Computed values

We ran GGA-PBEsol on a (11-20)-oriented trigonal SrCuO6I surface (P312, no. 149) (7.7 Å film) and found that its surface energy is 1.0 J m-2.